Simulation summary

An O atom (neighbours Ga at 1.79 Å (which has 4 O), Ga at 1.79 Å (4 O); 2.98 Å from the defect) at an O vacancy (charge +2; the missing O was bonded to 2 In and 2 Zn; nearest metals Zn at 2.3 Å, Zn at 3.1 Å, In at 3.1 Å and In at 3.2 Å) in a-InGaZnO$_4$ (low density, 5.24 g/cc) was studied in HSE06 on r²SCAN geometries (remark: such values missed their lab check; a learned potential made the glass), where its ¹⁷O C_Q equals -5.39 MHz and its EFG asymmetry parameter η equals 0.58.